Computed values

[HSE] a Si vacancy near the interface of SiO2 on 4H-SiC(1-100), 1.0 Å into the 4H-SiC from interface 1, at a site bonded to 3 C + 1 O (remark: one site in one model; the defect moves or rebonds away from this site): net spin moment of the cell at charge +2 = 0.00 μ_B, minimum C–C distance across the vacancy (q = +2) = 1.33 angstrom